Formula  Symmetry  Functional  Result
Cs2TeCl4Br2  I4/mmm  PET-OMat-S (machine-learned potential)  shear modulus (Hill average) 4.82 GPa; Young's modulus (Hill average) 12.03 GPa; elastic constant C11 14.00 GPa; elastic constant C12 4.50 GPa; elastic constant C13 5.34 GPa; elastic constant C33 12.78 GPa
HfTiRh6In4  Amm2  MACE-MPA-0 (machine-learned potential)  shear modulus (Hill average) 30.39 GPa; Young's modulus (Hill average) 84.44 GPa; highest zone-centre vibration of the computed cell 190.9 cm⁻¹; energy of mixing from TiRh3In2 and HfRh3In2 in the Cmmm structure 4.018 meV/atom; Poisson's ratio (Hill average) 0.389; longitudinal speed of sound in a polycrystal 3.947 km/s
Fe8Co4Si3Ge  P-43m  MACE-MPA-0 (machine-learned potential)  shear modulus (Hill average) 93.78 GPa; Young's modulus (Hill average) 245.9 GPa; highest zone-centre vibration of the computed cell 334.9 cm⁻¹; energy of mixing from Fe2CoGe and Fe2CoSi in the F-43m structure 2.926 meV/atom; Poisson's ratio (Hill average) 0.311; longitudinal speed of sound in a polycrystal 6.655 km/s
Sr2MgP2  Cmc21  PET-OMat-S (machine-learned potential)  shear modulus (Hill average) 27.99 GPa; Young's modulus (Hill average) 69.03 GPa; highest zone-centre vibration of the computed cell 309.1 cm⁻¹; Poisson's ratio (Hill average) 0.233; longitudinal speed of sound in a polycrystal 5.016 km/s; transverse speed of sound in a polycrystal 2.958 km/s
TaAg6Pt2  Immm  EAM (force field)  shear modulus (Hill average) 32.21 GPa; Young's modulus (Hill average) 89.36 GPa; highest zone-centre vibration of the computed cell 186.4 cm⁻¹; Poisson's ratio (Hill average) 0.387; longitudinal speed of sound in a polycrystal 3.558 km/s; transverse speed of sound in a polycrystal 1.526 km/s
Y2Ga6As3N5  Amm2  PET-MAD-S 1.6 (machine-learned potential)  shear modulus (Hill average) 56.46 GPa; Young's modulus (Hill average) 145.3 GPa; highest zone-centre vibration of the computed cell 656.0 cm⁻¹; Poisson's ratio (Hill average) 0.287; longitudinal speed of sound in a polycrystal 5.772 km/s; transverse speed of sound in a polycrystal 3.156 km/s
In5GeSe3S  Cm  PET-OMat-S (machine-learned potential)  shear modulus (Hill average) 20.24 GPa; Young's modulus (Hill average) 52.07 GPa; highest zone-centre vibration of the computed cell 183.0 cm⁻¹; Poisson's ratio (Hill average) 0.286; longitudinal speed of sound in a polycrystal 3.326 km/s; transverse speed of sound in a polycrystal 1.820 km/s
ordered Ge1.5Si1.5C4  R3m  GFN1-xTB (tight binding)  shear modulus (Hill average) 104.9 GPa; Young's modulus (Hill average) 270.3 GPa; elastic constant C11 346.7 GPa; elastic constant C12 176.9 GPa; elastic constant C13 105.3 GPa
Ga2Te5  Cmc21  PET-OMat-S+D3(BJ) (machine-learned potential)  shear modulus (Hill average) 13.64 GPa; Young's modulus (Hill average) 33.88 GPa; Poisson's ratio (Hill average) 0.242
Al3GaP2As2  I4/mmm  MACE-MPA-0 (machine-learned potential)  shear modulus (Hill average) 44.65 GPa; Young's modulus (Hill average) 115.6 GPa; energy of mixing from Al2PAs and Ga2PAs in the P4/mmm structure 10.17 meV/atom; Poisson's ratio (Hill average) 0.294; longitudinal speed of sound in a polycrystal 5.955 km/s; transverse speed of sound in a polycrystal 3.216 km/s
Ta3Nb4N7  P3m1  DFT-PBEsol  shear modulus (Hill average) 240.4 GPa; Young's modulus (Hill average) 586.2 GPa; elastic constant C11 634.0 GPa; elastic constant C12 216.8 GPa; elastic constant C13 153.3 GPa
ordered Cs0.2Rb0.8I  Immm  DFT-PBEsol  shear modulus (Hill average) 5.07 GPa; Young's modulus (Hill average) 13.14 GPa; Poisson's ratio (Hill average) 0.297; longitudinal speed of sound in a polycrystal 2.181 km/s; transverse speed of sound in a polycrystal 1.173 km/s
MgZnHg4Se6  Cm  PET-OMat-S+D3(BJ) (machine-learned potential)  shear modulus (Hill average) 15.54 GPa; Young's modulus (Hill average) 42.19 GPa; highest zone-centre vibration of the computed cell 287.7 cm⁻¹; energy of mixing from MgHg2Se3 and ZnHg2Se3 in the Imm2 structure 0.848 meV/atom; Poisson's ratio (Hill average) 0.358; longitudinal speed of sound in a polycrystal 3.200 km/s
SrWGaO5  C2/c  PET-MAD-S 1.6 (machine-learned potential)  shear modulus (Hill average) 49.77 GPa; Young's modulus (Hill average) 130.7 GPa; Poisson's ratio (Hill average) 0.313; longitudinal speed of sound in a polycrystal 5.302 km/s; transverse speed of sound in a polycrystal 2.768 km/s; elastic Debye temperature 387.6 K
Sc2Mo2C3  C2/m  PET-OMat-S (machine-learned potential)  shear modulus (Hill average) 105.9 GPa; Young's modulus (Hill average) 261.7 GPa; Poisson's ratio (Hill average) 0.236; longitudinal speed of sound in a polycrystal 7.291 km/s; transverse speed of sound in a polycrystal 4.287 km/s; elastic Debye temperature 600.3 K
KCrTe2  R-3m  DFT-PBEsol  shear modulus (Hill average) 21.79 GPa; Young's modulus (Hill average) 54.74 GPa; largest spin moment on one atom 3.061 μB; Poisson's ratio (Hill average) 0.256; longitudinal speed of sound in a polycrystal 3.616 km/s; transverse speed of sound in a polycrystal 2.071 km/s